First-principles data

At the r²SCAN level, In2SnSe2Te2 (Imm2) shows a formation energy per atom of -0.35 eV atom⁻¹.